VWN3 (Pmc21) by r2SCAN => D_calc 9.49 g/cm³, decomposition energy (negative if stable) 75 meV per atom, cohesive energy (E_coh) 6.15 eV per atom, N(EF) 0.02 per eV per atom
NiInGe (nickel indium germanide) (P2_1/m, monoclinic) by r2SCAN => D_calc 7.73 g/cm³, decomposition energy (negative if stable) 89 meV per atom, cohesive energy (E_coh) 3.74 eV per atom, N(EF) 0.40 per eV per atom
W2RuC (P-6m2) by r2SCAN => D_calc 15.70 g/cm³, decomposition energy (negative if stable) 98 meV per atom, cohesive energy (E_coh) 7.47 eV per atom, N(EF) 0.30 per eV per atom
VMo2MnB8 (R3m) by r2SCAN => D_calc 6.32 g/cm³, decomposition energy (negative if stable) 16 meV per atom, cohesive energy (E_coh) 6.22 eV per atom, N(EF) 0.28 per eV per atom